DFT results

Within PET-OMat-S (machine-learned potential), cadmium incorporated on the zinc sublattice (Cd_Zn) (site 4 of 4) in MgZn₂O₃ (space group Pm, monoclinic) (1 in 16) is found to have a substitution energy of 1.07 eV.

Within TM, chlorine incorporated on the fluorine sublattice (Cl_F) in Sr₃SeF₃ (space group R3̄, rhombohedral) (1 in 12) is found to have a calculated largest E_g near the Fermi energy of 1.928 eV and a calculated energy gap between occupied and unoccupied states of 0.790 eV.

Within r2SCAN meta-GGA, a neutral hydrogen interstitial (Hᵢ) in InAl₂N₃ (space group Imm2, orthorhombic) (54-atom cell, from the pure elements) is found to have an E_form of 2.03 eV.

Within DFT (PBEsol), titanium incorporated on the vanadium sublattice (Ti_V) in spinel Mg₂VO₄ (1 in 4) is found to have a substitution energy of -2.56 eV.

Within DFT (PBEsol), La₂Lu₄IrTe₂ (space group Amm2, orthorhombic) is found to have a formation energy per atom of -0.73 eV atom⁻¹.

Within PBEsol+SOC, LiMnPO₅ (space group P1̄, triclinic) is found to have a calculated largest E_g near the Fermi energy of 0.760 eV and a calculated energy gap between occupied and unoccupied states of 0.760 eV.

A (11-20) film of RbTeF₆ (about 8 Å thick (on the ordered crystal's own axes), with Cl for the outermost F) was studied in r2SCAN meta-GGA (remark: doubtful: the average over energy may be far from the value at the Fermi level itself, and can even change the other way), where its mean density of states in a window of roughly ±0.2 eV centred on E_F equals 0.681 states/eV per atom.

Within DFT (PBEsol), a (110)-oriented surface of Co₃Pt₄Cu (space group P4/mmm, tetragonal) (7.6 Å film) is found to have a surface energy σ of 2.47 J/m^2.

Arsenic incorporated on the sulfur sublattice (As_S) in HgCdSTe (space group R3m, rhombohedral) (1 in 7) was studied in PBEsol+D3(BJ) (remark: doubtful: it includes the strain energy of another functional's geometry), where its substitution energy equals 1.50 eV.

Within r2SCAN meta-GGA, a (100) film of MnCoSn₄ (about 10 Å thick) is found to have a mean density of states in a window of roughly ±0.2 eV centred on E_F of 0.578 states/eV per atom, a spin polarization near the Fermi level of -27.93 % and a maximum local spin moment of 3.975 Bohr magnetons.

Within r2SCAN meta-GGA, a neutral hydrogen interstitial (Hᵢ) in rock-salt YbP (32-atom cell, P-rich) (remark: doubtful) is found to have an E_form of -0.12 eV.

Within PET-OMat-S (machine-learned potential), Ag substituting for Pt (site 2 of 3) in Pt3Si (space group C2/m) (1 in 24) is found to have a substitution energy of 0.90 eV.